First-principles data

HSE06 ΔSCF on r2SCAN geometries predicts that the C_S defect in molybdenite (MoS2) [P63/mmc] (2H polytype, at the measured lattice, charge 0, atom: S with 3 Mo at 2.44 Å and 1 C at 2.54 Å, 2.5 Å from the defect) (remark: such values missed their lab check, which had only other elements) has a binding-energy shift of the S 2p photoemission peak from its position in the defect-free material of -0.05 eV.
PBEsol ΔSCF on r2SCAN geometries predicts that the Ge_Si–S_O complex in alpha-quartz SiO2 (charge 0, atom: S with 1 Si at 2.08 Å and 1 Ge at 2.14 Å, part of the defect) (remark: such values missed their lab check, which had only other elements) has a S 2p core-level binding energy shift relative to substitutional S on the O site in charge state 0 of 0.32 eV.
r2SCAN ΔSCF gives the H_i defect in tungstenite (WS2) [P63/mmc] (2H polytype, at the measured lattice, charge -1, atom: S with 1 H at 1.47 Å and 3 W at 2.42 to 2.71 Å, 1.5 Å from the defect) (remark: such values missed their lab check, which had only other elements) a binding-energy shift of the S 2p photoemission peak from its position in the defect-free material of -0.13 eV, an initial-state component of the sulfur 2p XPS chemical shift, referenced to the defect-free host of -0.14 eV and a final-state contribution to the S 2p core-level shift relative to the perfect crystal of 0.01 eV.
r2SCAN ΔSCF gives the In_Si–S_Si complex in Si-I (charge +1, atom: S with 3 Si at 2.35 to 2.36 Å and 1 In at 2.73 Å, part of the defect) (remark: such values missed their lab check, which had only other elements; one k-point can split like atoms by about 0.3 eV; less sure, as charge may have moved towards the hole) a S 2p core-level binding energy shift relative to substitutional S on the Si site in charge state 0 of 0.84 eV and a core-hole screening contribution to the S 2p binding-energy shift with respect to substitutional S_Si with charge 0 of 0.27 eV.